DFT results

[BLYP] Cd3MgSe2S2 (#160), 2 + 2 superlattice (remark: doubtful: it includes the strain energy of another functional's geometry): enthalpy of formation = -0.9 eV per atom
[r²SCAN+SOC] HfTaW2Si2 (#42) (remark: doubtful: it includes the strain energy of another functional's geometry): enthalpy of formation = -0.4 eV per atom
[DFT-HSE06] cubic LaAlO3 (Pm-3m): enthalpy of formation = -3.5 eV per atom [lab value: La2Al2O6 (R-3c): formation enthalpy = -3588 kJ/mol (298 K)]
[rMS-RPBEl] Pt6SnPb (#225), 1 + 1 superlattice (remark: doubtful: it includes the strain energy of another functional's geometry): enthalpy of formation = -0.2 eV per atom